Calculated properties

[r²SCAN] CrNi6Au (space group P4/mmm, tetragonal): worst-axis ρ_0λ = 15.7 ×10⁻¹⁶ Ω m², spin polarisation of the current = 0.0 %
[r²SCAN] Zr2Mn3Ga (space group P63/mmc, hexagonal): worst-axis ρ_0λ = 27.4 ×10⁻¹⁶ Ω m²
[r²SCAN] ScPdPt6 (space group P4/mmm, tetragonal): worst-axis ρ_0λ = 9.77 ×10⁻¹⁶ Ω m²
[r²SCAN] Sc4Au3Zn (space group R-3m, rhombohedral): worst-axis ρ_0λ = 14.8 ×10⁻¹⁶ Ω m²
[r²SCAN] Mg2Pd2Zn3 (space group C2/m): worst-axis ρ_0λ = 20.1 ×10⁻¹⁶ Ω m²
[r²SCAN] Nb2BeB (space group Amm2, orthorhombic): worst-axis ρ_0λ = 17.1 ×10⁻¹⁶ Ω m²
[r²SCAN] Y3Pd3Al (space group Cmcm, orthorhombic): worst-axis ρ_0λ = 51.4 ×10⁻¹⁶ Ω m²
[r2SCAN+rVV10] LaAlBi2 (space group P6/mmm, hexagonal): worst-axis ρ_0λ = 74.3 ×10⁻¹⁶ Ω m²
[r2SCAN+rVV10] AgPtTe4 (space group P2/m, monoclinic): worst-axis ρ_0λ = 29.0 ×10⁻¹⁶ Ω m²
[r²SCAN] Au2AgGe (space group P4/mmm, tetragonal): worst-axis ρ_0λ = 12.8 ×10⁻¹⁶ Ω m²
[r²SCAN] Co2MnS4 (space group P4122, tetragonal): worst-axis ρ_0λ = 47.3 ×10⁻¹⁶ Ω m², spin polarisation of the current = 99 %
[r²SCAN] Ru2CuAl3 (space group Cmmm): worst-axis ρ_0λ = 19.7 ×10⁻¹⁶ Ω m²
[r2SCAN+U] CuMn2O6 (space group P-31m): worst-axis ρ_0λ = 37.1 ×10⁻¹⁶ Ω m², spin polarisation of the current = 100 %
[r²SCAN] Sc6P2S3 (space group C2/m, monoclinic): worst-axis ρ_0λ = 25.4 ×10⁻¹⁶ Ω m²
[r²SCAN] Ti5Ir4Zn (space group P4/mmm, tetragonal): worst-axis ρ_0λ = 24.8 ×10⁻¹⁶ Ω m²
[r²SCAN] HfZrPd4Zn2 (space group P4/mmm, tetragonal): worst-axis ρ_0λ = 10.7 ×10⁻¹⁶ Ω m²
[r²SCAN] YbGa2Al2 (space group I4/mmm): worst-axis ρ_0λ = 25.9 ×10⁻¹⁶ Ω m²
[r²SCAN] HfPtAl (space group P-62m): worst-axis ρ_0λ = 27.2 ×10⁻¹⁶ Ω m²
[r²SCAN] La2AuGa3Al4 (space group P-4m2, tetragonal): worst-axis ρ_0λ = 84.1 ×10⁻¹⁶ Ω m²
[r²SCAN] LaCu2AsN (space group Cmcm, orthorhombic): worst-axis ρ_0λ = 26.3 ×10⁻¹⁶ Ω m²
[r²SCAN] YPd4Cu3 (space group P4/mmm, tetragonal): worst-axis ρ_0λ = 17.5 ×10⁻¹⁶ Ω m²
[r²SCAN] LaRhAg2 (space group I4/mmm): worst-axis ρ_0λ = 26.5 ×10⁻¹⁶ Ω m²
[r²SCAN] PdCu4Au3 (space group Pmma, orthorhombic): worst-axis ρ_0λ = 13.4 ×10⁻¹⁶ Ω m²
[r²SCAN] YPdCu (space group P-6m2, hexagonal): worst-axis ρ_0λ = 17.2 ×10⁻¹⁶ Ω m²